Crystal & Case & Theory & Remark & ¹⁷O C_Q [MHz] \\
\hline
a-InGaZnO4 (low density, 5.24 g/cc) & O atom (bonded to 2 Ga and 1 Zn; to 2 Ga and 2 Zn without the defect; 2.65 Å from the defect) at an O vacancy holding one H (charge +1; as H on metal; the missing O was bonded to 2 Ga and 1 Zn; nearest metals Ga at 1.7 Å, Ga at 1.8 Å, Zn at 3.4 Å, Ga at 3.9 Å and In at 3.9 Å) & LAK on r²SCAN geometries & such values missed their lab check; a learned potential made the glass & -3.73 \\